NH₂-terminated α-cristobalite SiO₂(101) (4.9 NH₂/nm²), reaction N-H* + RuCp2 → N-Ru(C5H5)* + CpH (RuCp2 = bis(cyclopentadienyl)ruthenium), lateral cell area 1.63 nm², under 10 Pa of gas; transition-state theory on HSE06-D3(BJ)//r2SCAN+rVV10 (remark: not checked against measurements; the slab has a lower form; the surface is metastable, as it has a lower form); Arrhenius activation energy for product desorption into the gas phase at 250 °C: 0.94 eV; log10 of the first-order rate constant for desorption of the gaseous product in s⁻¹ at 250 °C: 9.3